Q: What does DFT-r2SCAN give for the Σ3 (112)[1-10] symmetric tilt CSL boundary in CsCl-type RhAl with Rh substituted by W (substituting for Rh 1.4 Å from the boundary plane, one solute atom per 0.87 nm²) (remark: not checked against measurements)?
A: The energy change on moving the solute from a substitutional site in bulk RhAl to the segregation site is 0.04 eV.